First-principles data

* a-TiO2 (4.1 OH/nm²), reaction O-[C3H9Si]* + Ru(EtCp)2 → O-Ru(EtCp)* + [C3H9Si]EtCp (Ru(EtCp)2 = bis(ethylcyclopentadienyl)ruthenium) at a full inhibitor layer of (dimethylamino)trimethylsilane (bound by SiMe3(NMe2) + H* → SiC3H9* + C2H7N; 3.4 per nm²), 1.46 nm² cell, gas at 10 Pa: transition-state theory on r2SCAN+rVV10 (remark: not checked against measurements; a higher saddle may lie on the way; one patch of a glass that a learned potential made; with estimated vibrations) Arrhenius activation energy of the reaction from the adsorbed state (250 °C) 4.05 eV, log10 of the prefactor of the reaction from the adsorbed state in s⁻¹ (250 °C) 12.7, log10 of the rate constant of the reaction from the adsorbed state in s⁻¹ (250 °C) -26.3, log10 of the reverse rate constant in s⁻¹ (250 °C) 4.8, log10 of the reaction probability per collision (250 °C) -38.5
* substitutional W at the Se site in a freestanding 2H-WSe2 monolayer under a tensile biaxial strain of 4%: dielectric-dependent range-separated hybrid r2SCAN (remark: such values missed their lab check) transition level above valence band (0/-1) 1.64 eV, transition level below conduction band (0/-1) 0.31 eV, transition level relative to the vacuum level (0/-1) -4.21 eV